Calculations on wurtzite beryllium monosulfide ((0001) plane strained biaxially by +2%) with PET-MAD-S 1.6 (machine-learned potential) yield a V/N of 15.0 Å³/atom.